Computed values

Formula  Space group  Case  Functional  Remark  Result
Nb1 S2 Se2 Sn1  #10  -1.6% (100) biaxial strain  PBE+D3(BJ)  doubtful  strain energy 4.831 meV per atom
violarite (FeNi2S4)  Fd-3m  +0.75% biaxial strain in the (111) plane  CHGNet 0.3.0 (machine-learned potential)  -  strain energy 0.577 meV per atom; mean in-plane stress σ∥ (positive = tensile) 0.790 GPa
TaInPCl  -  sheet, -1.5% biaxial strain in its plane  DFT-LDA  -  strain energy 6.248 meV per atom; average in-plane stress (tensile positive) -2.748 N/m
Nb1 O6 Sr2 Ti1  #123  under biaxial strain of -3% in the (001) plane, other dimensions fixed  PET-OMat-S (machine-learned potential)  -  strain energy 33.48 meV per atom; mean in-plane stress σ∥ (positive = tensile) -15.03 GPa